Simulation summary

Ni1 Pd1 Pt1 Si2 (space group #26) ((100) biaxial strain, ε = +2.4%) was studied in PBEsol, where its D(E) averaged from about 0.2 eV below to about 0.2 eV above E_F equals 0.186 states/eV per atom, its strain energy equals 9.571 meV atom⁻¹ and its average in-plane stress (tensile positive) equals 4.941 GPa.
Within mBEEF, Ni1 Pd1 Zr4 (space group #97) is found to have a D(E) averaged from about 0.2 eV below to about 0.2 eV above E_F of 1.050 states/eV per atom.
Ge4 Ni1 Pd2 Pt1 (space group #6) was studied in MS2, where its D(E) averaged from about 0.2 eV below to about 0.2 eV above E_F equals 0.292 states/eV per atom.
S4 Se2 Sn2 Ta1 (space group #12) was studied in LDA, where its D(E) averaged from about 0.2 eV below to about 0.2 eV above E_F equals 0.270 states/eV per atom.